With r2SCAN meta-GGA, we obtain for cerium-doped Pca2_1 HfO2 (12.5% of cation sites) with the dopants filling neighbouring cation planes perpendicular to the polar c axis successively (stress-free, Hf28Ce4O64 cell, single domain, axis 1 the long one and 3 along the polarization as counted from fluorite) (remark: not checked against measurements) a stiffness coefficient C44 of 90 GPa, a stiffness coefficient C55 of 79 GPa and a stiffness coefficient C66 of 120 GPa.
Calculations on O-deficient orthorhombic Pca2_1 ZrO2 with uncompensated vacancies on 3.12% of the O sites ((001) film at -2% biaxial strain, Zr32O62 cell, single domain, axis 1 the long one and 3 along the polarization as counted from fluorite) with DFT-LDA (remark: not checked against measurements) yield a stiffness coefficient C44 of 88 GPa, a stiffness coefficient C55 of 102 GPa and a stiffness coefficient C66 of 147 GPa.
With DFT-LDA, we obtain for Al-doped polar orthorhombic Hf0.5Zr0.5O2 (Pca2₁) with Al on 18.8% of cation sites and charge-compensating vacancies on 4.69% of O sites (stress-free, one quasi-random Hf13Zr13Al6O61 cell, single domain, axis 1 the long one and 3 along the polarization as counted from fluorite) (remark: not checked against measurements) a stiffness coefficient C44 of 76 GPa, a stiffness coefficient C55 of 70 GPa and a stiffness coefficient C66 of 81 GPa.
With DFT-LDA, we obtain for Y-doped polar orthorhombic ZrO2 (Pca2₁) with Y on 6.25% of cation sites and charge-compensating vacancies on 1.56% of O sites ((111) film at +2% biaxial strain, one quasi-random Zr30Y2O63 cell, single domain, axis 1 the long one and 3 along the polarization as counted from fluorite) (remark: not checked against measurements) a stiffness coefficient C44 of 74 GPa, a stiffness coefficient C55 of 61 GPa and a stiffness coefficient C66 of 93 GPa.
With r2SCAN+rVV10, we obtain for HfO2 in the polar orthorhombic Pca2_1 phase ((001) film at 0% biaxial strain, single domain, axis 1 the long one and 3 along the polarization as counted from fluorite) (remark: not checked against measurements) a stiffness coefficient C44 of 99 GPa, a stiffness coefficient C55 of 100 GPa and a stiffness coefficient C66 of 143 GPa.
With r2SCAN meta-GGA, we obtain for Mg-doped polar orthorhombic ZrO2 (Pca2₁) with Mg on 3.12% of cation sites and charge-compensating vacancies on 1.56% of O sites ((001) film at +3% biaxial strain, one quasi-random Zr31MgO63 cell, single domain, axis 1 the long one and 3 along the polarization as counted from fluorite) (remark: not checked against measurements) a stiffness coefficient C44 of 68 GPa, a stiffness coefficient C55 of 16 GPa and a stiffness coefficient C66 of 67 GPa.
With GGA-PBEsol, we obtain for Be-doped polar orthorhombic Hf0.5Zr0.5O2 (Pca2₁) with Be on 3.12% of cation sites and charge-compensating vacancies on 1.56% of O sites ((001) film at 0% biaxial strain, one quasi-random Zr16Hf15BeO63 cell, single domain, axis 1 the long one and 3 along the polarization as counted from fluorite) (remark: not checked against measurements) a stiffness coefficient C44 of 80 GPa, a stiffness coefficient C55 of 76 GPa and a stiffness coefficient C66 of 111 GPa.
With HSE06 hybrid DFT, we obtain for La-doped polar orthorhombic Hf0.75Zr0.25O2 (Pca2₁) with La on 12.5% of cation sites and charge-compensating vacancies on 3.12% of O sites (stress-free, one quasi-random Hf21Zr7La4O62 cell, single domain, axis 1 the long one and 3 along the polarization as counted from fluorite) (remark: not checked against measurements; the polar phase is strongly distorted) a stiffness coefficient C44 of 76 GPa, a stiffness coefficient C55 of 60 GPa and a stiffness coefficient C66 of 80 GPa.
With GGA-PBEsol, we obtain for Er-doped polar orthorhombic ZrO2 (Pca2₁) with Er on 6.25% of cation sites and charge-compensating vacancies on 1.56% of O sites ((111) film at 0% biaxial strain, one quasi-random Zr30Er2O63 cell, single domain, axis 1 the long one and 3 along the polarization as counted from fluorite) (remark: not checked against measurements) a stiffness coefficient C44 of 76 GPa, a stiffness coefficient C55 of 73 GPa and a stiffness coefficient C66 of 106 GPa.
With DFT-LDA, we obtain for polar orthorhombic (Pca21) ZrO2 with Al on 12.5% of the cation sites and Ta on 12.5% of the cation sites (stress-free, one quasi-random Zr24Al4Ta4O64 cell, single domain, axis 1 the long one and 3 along the polarization as counted from fluorite) (remark: not checked against measurements) a stiffness coefficient C44 of 60 GPa, a stiffness coefficient C55 of 65 GPa and a stiffness coefficient C66 of 103 GPa.
Calculations on Al,Ge-codoped polar orthorhombic (Pca2_1) Hf0.5Zr0.5O2 with Al on 6.25% and Ge on 3.12% of the cation sites and compensating vacancies on 1.56% of the O sites (stress-free, one quasi-random Zr15Hf14Al2GeO63 cell, single domain, axis 1 the long one and 3 along the polarization as counted from fluorite) with r2SCAN meta-GGA (remark: not checked against measurements) yield a stiffness coefficient C44 of 72 GPa, a stiffness coefficient C55 of 41 GPa and a stiffness coefficient C66 of 87 GPa.
With GGA-PBEsol, we obtain for Hf0.25Zr0.75O2 in the polar orthorhombic Pca2_1 phase (stress-free, one quasi-random Zr24Hf8O64 cell, single domain, axis 1 the long one and 3 along the polarization as counted from fluorite) (remark: not checked against measurements) a stiffness coefficient C44 of 84 GPa, a stiffness coefficient C55 of 87 GPa and a stiffness coefficient C66 of 125 GPa.
Calculations on Pca2_1 Hf0.5Zr0.5O2:La with 6.25% La on the cation sublattice and 1.56% compensating plus 1.56% uncompensated V_O on the O sublattice (stress-free, one quasi-random Hf15Zr15La2O62 cell, single domain, axis 1 the long one and 3 along the polarization as counted from fluorite) with r2SCAN meta-GGA (remark: not checked against measurements) yield a stiffness coefficient C44 of 86 GPa, a stiffness coefficient C55 of 76 GPa and a stiffness coefficient C66 of 108 GPa.
With GGA-PBEsol, we obtain for Ga-doped polar orthorhombic Hf0.5Zr0.5O2 (Pca2₁) with Ga on 18.8% of cation sites and charge-compensating vacancies on 4.69% of O sites (stress-free, one quasi-random Hf13Zr13Ga6O61 cell, single domain, axis 1 the long one and 3 along the polarization as counted from fluorite) (remark: not checked against measurements) a stiffness coefficient C44 of 69 GPa, a stiffness coefficient C55 of 49 GPa and a stiffness coefficient C66 of 84 GPa.
With HSE06 hybrid DFT, we obtain for polar orthorhombic (Pca21) ZrO2 with Al on 6.25% of the cation sites, Gd on 6.25% of the cation sites and compensating vacancies on 3.12% of the O sites (stress-free, one quasi-random Zr28Al2Gd2O62 cell, single domain, axis 1 the long one and 3 along the polarization as counted from fluorite) (remark: not checked against measurements; a more distorted form of the stress-free polar phase is lower) a stiffness coefficient C44 of 73 GPa, a stiffness coefficient C55 of 41 GPa and a stiffness coefficient C66 of 90 GPa.
Calculations on Sm-doped polar orthorhombic ZrO2 (Pca2₁) with Sm on 6.25% of cation sites and charge-compensating vacancies on 1.56% of O sites (stress-free, one quasi-random Zr30Sm2O63 cell, single domain, axis 1 the long one and 3 along the polarization as counted from fluorite) with r2SCAN meta-GGA (remark: not checked against measurements) yield a stiffness coefficient C44 of 80 GPa, a stiffness coefficient C55 of 71 GPa and a stiffness coefficient C66 of 104 GPa.
With DFT-LDA, we obtain for Dy-doped polar orthorhombic Hf0.5Zr0.5O2 (Pca2₁) with Dy on 18.8% of cation sites and charge-compensating vacancies on 4.69% of O sites (stress-free, one quasi-random Hf13Zr13Dy6O61 cell, single domain, axis 1 the long one and 3 along the polarization as counted from fluorite) (remark: not checked against measurements; the polar phase is strongly distorted; a more distorted form of the stress-free polar phase is lower) a stiffness coefficient C44 of 59 GPa, a stiffness coefficient C55 of 60 GPa and a stiffness coefficient C66 of 80 GPa.
With r2SCAN meta-GGA, we obtain for Al,Si-codoped polar orthorhombic (Pca2_1) Hf0.5Zr0.5O2 with Al on 6.25% and Si on 3.12% of the cation sites and compensating vacancies on 1.56% of the O sites (stress-free, one quasi-random Zr15Hf14Al2SiO63 cell, single domain, axis 1 the long one and 3 along the polarization as counted from fluorite) (remark: not checked against measurements; the polar phase is strongly distorted) a stiffness coefficient C44 of 75 GPa, a stiffness coefficient C55 of 32 GPa and a stiffness coefficient C66 of 79 GPa.
With GGA-PBEsol, we obtain for polar Pca2₁ HfO2 with cation-site fractions of 6.25% Y and 6.25% Ta (stress-free, one quasi-random Hf28Y2Ta2O64 cell, single domain, axis 1 the long one and 3 along the polarization as counted from fluorite) (remark: not checked against measurements) a stiffness coefficient C44 of 89 GPa, a stiffness coefficient C55 of 89 GPa and a stiffness coefficient C66 of 129 GPa.
With r2SCAN+rVV10, we obtain for Ba-doped polar orthorhombic HfO2 (Pca2₁) with Ba on 3.12% of cation sites and charge-compensating vacancies on 1.56% of O sites ((001) film at 0% biaxial strain, one quasi-random Hf31BaO63 cell, single domain, axis 1 the long one and 3 along the polarization as counted from fluorite) (remark: not checked against measurements) a stiffness coefficient C44 of 95 GPa, a stiffness coefficient C55 of 92 GPa and a stiffness coefficient C66 of 127 GPa.
With r2SCAN meta-GGA, we obtain for cerium-doped HfO2 in the polar Pca2_1 phase, Ce on 37.5% of cation sites (stress-free, one quasi-random Hf20Ce12O64 cell, single domain, axis 1 the long one and 3 along the polarization as counted from fluorite) (remark: not checked against measurements; the polar phase is strongly distorted) a stiffness coefficient C44 of 71 GPa, a stiffness coefficient C55 of 55 GPa and a stiffness coefficient C66 of 81 GPa.
With GGA-PBEsol, we obtain for Al-doped polar orthorhombic HfO2 (Pca2₁) with Al on 6.25% of cation sites and charge-compensating vacancies on 1.56% of O sites ((111) film at -2% biaxial strain, one quasi-random Hf30Al2O63 cell, single domain, axis 1 the long one and 3 along the polarization as counted from fluorite) (remark: not checked against measurements; the polar phase is strongly distorted) a stiffness coefficient C44 of 36 GPa, a stiffness coefficient C55 of 54 GPa and a stiffness coefficient C66 of 59 GPa.
Calculations on polar orthorhombic (Pca21) HfO2 with Si on 12.5% of the cation sites, with the dopants filling adjacent cation planes in turn, normal to the polar phase's a axis (stress-free, Hf28Si4O64 cell, single domain, axis 1 the long one and 3 along the polarization as counted from fluorite) with r2SCAN meta-GGA (remark: not checked against measurements) yield a stiffness coefficient C44 of 93 GPa, a stiffness coefficient C55 of 70 GPa and a stiffness coefficient C66 of 116 GPa.
With r2SCAN meta-GGA, we obtain for polar orthorhombic (Pca21) Hf0.5Zr0.5O2 with Lu on 6.25% of the cation sites and compensating vacancies on 1.56% of the O sites (stress-free, one quasi-random Hf15Zr15Lu2O63 cell, single domain, axis 1 the long one and 3 along the polarization as counted from fluorite) (remark: not checked against measurements) a stiffness coefficient C44 of 85 GPa, a stiffness coefficient C55 of 79 GPa and a stiffness coefficient C66 of 115 GPa.
With GGA-PBEsol, we obtain for titanium-doped Hf0.5Zr0.5O2 in the polar Pca2_1 phase, Ti on 6.25% of cation sites (stress-free, one quasi-random Hf15Zr15Ti2O64 cell, single domain, axis 1 the long one and 3 along the polarization as counted from fluorite) (remark: not checked against measurements) a stiffness coefficient C44 of 83 GPa, a stiffness coefficient C55 of 80 GPa and a stiffness coefficient C66 of 123 GPa.
Calculations on polar orthorhombic (Pca21) Hf0.5Zr0.5O2 with Ga on 6.25% of the cation sites and compensating vacancies on 1.56% of the O sites ((111) film at -1% biaxial strain, one quasi-random Hf15Zr15Ga2O63 cell, single domain, axis 1 the long one and 3 along the polarization as counted from fluorite) with r2SCAN+rVV10 (remark: not checked against measurements) yield a stiffness coefficient C44 of 77 GPa, a stiffness coefficient C55 of 65 GPa and a stiffness coefficient C66 of 107 GPa.
With DFT-LDA, we obtain for polar orthorhombic (Pca21) HfO2 with In on 6.25% of the cation sites and compensating vacancies on 1.56% of the O sites ((111) film at -2% biaxial strain, one quasi-random Hf30In2O63 cell, single domain, axis 1 the long one and 3 along the polarization as counted from fluorite) (remark: not checked against measurements) a stiffness coefficient C44 of 91 GPa, a stiffness coefficient C55 of 97 GPa and a stiffness coefficient C66 of 132 GPa.
With r2SCAN+rVV10, we obtain for polar orthorhombic (Pca21) ZrO2 with Gd on 6.25% of the cation sites and Nb on 6.25% of the cation sites (stress-free, one quasi-random Zr28Gd2Nb2O64 cell, single domain, axis 1 the long one and 3 along the polarization as counted from fluorite) (remark: not checked against measurements) a stiffness coefficient C44 of 84 GPa, a stiffness coefficient C55 of 84 GPa and a stiffness coefficient C66 of 120 GPa.
With HSE06 hybrid DFT, we obtain for Y,Sc-codoped polar orthorhombic (Pca2_1) HfO2 with Y on 3.12% and Sc on 3.12% of the cation sites and compensating vacancies on 1.56% of the O sites (stress-free, one quasi-random Hf30YScO63 cell, single domain, axis 1 the long one and 3 along the polarization as counted from fluorite) (remark: not checked against measurements) a stiffness coefficient C44 of 92 GPa, a stiffness coefficient C55 of 83 GPa and a stiffness coefficient C66 of 123 GPa.
With r2SCAN meta-GGA, we obtain for polar orthorhombic (Pca21) ZrO2 with Mg on 3.12% of the cation sites and compensating vacancies on 1.56% of the O sites (stress-free, one quasi-random Zr31MgO63 cell, single domain, axis 1 the long one and 3 along the polarization as counted from fluorite) (remark: not checked against measurements) a stiffness coefficient C44 of 80 GPa, a stiffness coefficient C55 of 74 GPa and a stiffness coefficient C66 of 110 GPa.
With DFT-LDA, we obtain for O-deficient orthorhombic Pca2_1 HfO2 with uncompensated vacancies on 3.12% of the O sites ((001) film at -2% biaxial strain, Hf32O62 cell, single domain, axis 1 the long one and 3 along the polarization as counted from fluorite) (remark: not checked against measurements) a stiffness coefficient C44 of 98 GPa, a stiffness coefficient C55 of 110 GPa and a stiffness coefficient C66 of 159 GPa.
Calculations on Lu-doped polar orthorhombic Hf0.5Zr0.5O2 (Pca2₁) with Lu on 6.25% of cation sites and charge-compensating vacancies on 1.56% of O sites ((111) film at 0% biaxial strain, one quasi-random Hf15Zr15Lu2O63 cell, single domain, axis 1 the long one and 3 along the polarization as counted from fluorite) with r2SCAN meta-GGA (remark: not checked against measurements) yield a stiffness coefficient C44 of 85 GPa, a stiffness coefficient C55 of 79 GPa and a stiffness coefficient C66 of 115 GPa.